First-principles data

With r2SCAN, we obtain for an H atom (neighbours In at 1.84 Å (which has 4 O), In at 2.18 Å (4 O); nearest O at 2.62 and 2.73 Å) at an O vacancy holding one H (charge -1; as H on metal; the missing O was bonded to 4 In; nearest metals In at 1.7 Å, In at 2.4 Å, In at 2.4 Å, In at 2.8 Å and Zn at 3.4 Å) in amorphous In-Zn oxide (In:Zn = 5:1) (remark: such values missed their lab check, which had only other elements; a learned potential made the glass; metals trap two of the electrons, and in HSE06 such forms are almost never as stable as charge +1) a nuclear quadrupole coupling constant C_Q of ²H of 0.046 MHz and an EFG tensor asymmetry of 0.27. Calculations on the acid-assisted hydrolytic rupture of the Si–Cl bond in Si(SiH3)3–Cl (a cluster mimicking halogen-etched silicon) by the H3O⁺ ion in aqueous media (6 extra explicit H2O, [etchant] = 1 M, direct route, no adduct) with LC-ωPBE-D3(BJ)/SMD//B3LYP-D4 (remark: this method missed its lab check; probably too high, as the hydronium must stay beside the bond) yield an overall free-energy barrier ΔG‡ (25 °C, largest climb from the reactants or any earlier minimum) of 48.5 kJ/mol and a log₁₀(k_TST/s⁻¹) per bond (25 °C, [etchant] = 1 M) of 4.3. With r2SCAN, we obtain for interstitial Na at the Lomer edge dislocation in Si [Fd-3m] (Burgers vector 1/2⟨110⟩, line along ⟨110⟩, glide plane (001), core structure: 5/7 ring, one defect per 15.4 Å of line) (remark: the crystal between the cell's cores is strongly sheared) a d_min(Na–X) in bulk, X = any neighboring atom, charge state +1 of 2.51 Å and a net charge on the sodium atom from Löwdin population analysis, for the bulk defect with total charge +1 of 0.76 e. Calculations on O3 on CH2CHCH2/Ru(0001) at a precoverage of 2.9 CH2CHCH2/nm² (lateral cell area: 1.02 nm²) with rev-vdW-DF2 (remark: a stray imaginary mode, so a lower structure may lie near; an adsorbed state may be short-lived; it may split as it lands) yield a minimum adsorbate–surface O–Ru distance of 2.00 Å and an intra-adsorbate O–O bond length of 1.48 Å. Calculations on a fluorine–tin defect pair (F_O–Sn_Si) in low quartz (silica) (net magnetization 0 μB (q = +1), 1 μB (q = 0), metastable geometry for q = +1) with r2SCAN + one-dimensional multiphonon theory with HSE06 coupling (remark: it has rearranged away from the named sites; other routes probably dominate; such values missed their lab check badly, and real capture can be far faster) yield a direct multiphonon electron capture cross-section at 300 K, charge state +1 of 6e-19 cm². Calculations on C on N's site next to Mg on B's site in h-BN [P63/mmc] (at the measured lattice, charge +1, spin 1/2, about Cs symmetry, nucleus: C with 2 B at 1.49 Å and 1 Mg at 2.10 Å, part of the defect, 2.69 Å from the atom with the most spin) with r2SCAN on HSE06 geometries yield a ∫(ρ↑ − ρ↓) dV over the atom's Voronoi cell of -0.090 electrons. Calculations on gaseous MoO2(acac)2 (name: bis(acetylacetonato)dioxomolybdenum) with G0W0@ωB97X-D3(BJ)//ωB97X-D3(BJ) (remark: not checked against measurements) yield an electron binding energy of occupied level 7, numbered downward from the highest with degenerate levels taken together of 12.2 eV, an electron binding energy of occupied level 8, numbered downward from the highest with degenerate levels taken together of 12.7 eV, an electron binding energy of occupied level 9, numbered downward from the highest with degenerate levels taken together of 13.0 eV, an electron binding energy of occupied level 10, numbered downward from the highest with degenerate levels taken together of 13.0 eV, an electron binding energy of occupied level 11, numbered downward from the highest with degenerate levels taken together of 13.4 eV and an electron binding energy of occupied level 12, numbered downward from the highest with degenerate levels taken together of 13.9 eV. With r2SCAN on HSE06 geometries, we obtain for a silicon–tungsten defect pair (Si_Hf–W_Hf) in ordered Hf0.5Zr0.5O2 [Pc, monoclinic] (polar orthorhombic phase, Hf and Zr in alternate (001) planes, charge -1, spin 3/2, about C1 symmetry, nucleus: Hf with 7 O at 2.04 to 2.31 Å, 3.44 Å from the atom with the most spin) (remark: hardly checked against measurements for such a metal; the isotropic part lacks core polarization) an isotropic component of the ¹⁷⁷Hf hyperfine tensor of 4.84 MHz and an axial part (A∥ − A_iso)/2 of the ¹⁷⁷Hf hyperfine tensor of 0.18 MHz. Calculations on tert-butylacetylene dicobalt hexacarbonyl on bare W(110) (molecular adsorption, coverage 0.67 nm⁻²) with vdW-DF2 (remark: the same calculation in r2SCAN+rVV10 missed its lab check; partly dissociated, with a bond stretched by over 18%) yield an electronic adsorption energy ΔE_ads, exothermic negative of -4.36 eV. Calculations on H2O on η2-CuAl(001) with mixed Al/Cu termination (cell axes ordered b < c < a) with detailed balance with unit sticking on r2SCAN+rVV10//rev-vdW-DF2 (remark: the same calculation in rev-vdW-DF2 missed its lab check on binding energies) yield a log₁₀ of the desorption rate coefficient in s⁻¹ at 200 °C of 6.8, a log₁₀ of the desorption rate coefficient in s⁻¹ at 300 °C of 8.3 and a log₁₀ of the desorption rate coefficient in s⁻¹ at 400 °C of 9.3. Calculations on a germanium–hydrogen defect pair (Ge_Si–H_i) in β-silicon nitride (net magnetization 1 μB (q = -2), 0 μB (q = -3), metastable geometry for q = -2) with HSE06 (remark: it has rearranged away from the named sites; one charge is never the lowest (negative U); the pair isn't bound at some charges) yield a (3-/2-) CTL above the VBM of 4.55 eV and a (3-/2-) CTL below the CBM of 1.22 eV. With r2SCAN+rVV10, we obtain for the etch step Cl2(g) → 2 Cl (each on 1 Ta) (Cl2 breaking its Cl-Cl bond) on bare cubic TaN(100), distorted (A = 1.54 nm² per surface cell) (remark: not checked against measurements; its electronic state is in doubt; the ideal slab's distortion is peculiar to this cell) a product energy with respect to the separated reactants of -6.19 eV. With HSE06, we obtain for a cadmium–tin defect pair (Cd_Ga–Sn_Ga) in GaN (gallium nitride) (charge +1, spin 1/2, about Cs symmetry, nucleus: Ga with 4 N at 1.93 to 1.95 Å, 1.95 Å from the atom with the most spin) (remark: the isotropic part lacks core polarization) a ⁶⁹Ga isotropic hyperfine coupling of -90.8 MHz and a Ga-69 dipolar hyperfine constant A_dip (A∥ = A_iso + 2A_dip) of 1.41 MHz. Calculations on an O atom (bonded to 2 In and 2 Zn; 2.65 Å from the defect) at an O vacancy with one H 2.7 Å away (charge -1; as H on metal; the missing O was bonded to 1 In and 2 Zn; the metals nearest to the vacant site are Zn at 1.2 Å, Zn at 1.8 Å, In at 2.3 Å, Ga at 2.9 Å and Ga at 2.9 Å) in amorphous InGaZnO4 with HSE06 on r2SCAN geometries (remark: such values missed their lab check; a learned potential made the glass; metals trap two of the electrons, and in HSE06 such forms are almost never as stable as charge +1) yield an oxygen-17 quadrupolar coupling C_Q of 3.70 MHz. With r2SCAN ΔSCF, we obtain for an O atom (neighbours Zn at 1.90 Å (which has 4 O), Zn at 2.01 Å (5 O), In at 2.06 Å (5 O); 3.16 Å from the defect) at an O vacancy holding one H (charge -1; as H on metal; the missing O was bonded to 3 In and 1 Zn; nearest metals Zn at 1.7 Å, In at 1.9 Å, In at 2.7 Å, Zn at 3.1 Å and In at 3.2 Å) in amorphous oxide with a metal composition of In:Ga:Zn = 5:1:6 (remark: not checked against measurements; a learned potential made the glass; metals trap two of the electrons, and in HSE06 such forms are almost never as stable as charge +1; without the cell's charged background, about 0.2 eV higher per unit of positive charge) a ΔBE(O 1s) relative to the O mean in the defect-free film of -0.96 eV. With DD-PBE0 on HSE06 geometries, we obtain for a germanium–germanium defect pair (Ge_Al–Ge_Al) in AlN (aluminum nitride) (charge -1, spin 1/2, about Cs symmetry, nucleus: Al with 4 N at 1.85 to 1.89 Å, 5.0 Å from the atom with the most spin) (remark: this charge is never the stable one; the isotropic part lacks core polarization) a ²⁷Al isotropic hyperfine coupling constant of 13.4 MHz and an axial part b of the aluminum-27 hyperfine interaction (A∥ = A_iso + 2b) of 0.73 MHz.